Simulation summary

| Formula | System | Theory | Remark | Result |
|---|---|---|---|---|
| amorphous Ga2O3 | Ga atom (neighbours O at 1.85, 1.92, 1.96, 2.04, 2.09 and 2.10 Å; nearest metal Ga at 2.82 Å; 3.77 Å from the defect) at an O vacancy (charge +2; the missing O was bonded to 3 Ga; nearest metals Ga at 1.9 Å, Ga at 2.1 Å, Ga at 2.3 Å, Ga at 3.0 Å and Ga at 3.1 Å) | HSE06 on r2SCAN geometries | such values missed their lab check; a learned potential made the glass; includes a lasting rearrangement of the glass | ⁷¹Ga C_Q -26.5 MHz; electric-field-gradient (EFG) asymmetry η 0.66 |
| amorphous InGaZnO4 | Ga atom (bonded to 5 O; 3.29 Å from the defect) at interstitial H (charge +1; as a hydroxyl; nearest metals Zn at 2.2 Å, Zn at 2.4 Å, Zn at 2.7 Å, In at 2.7 Å and In at 2.9 Å) | LAK on r2SCAN geometries | such values missed their lab check; a learned potential made the glass | ⁷¹Ga C_Q 13.9 MHz |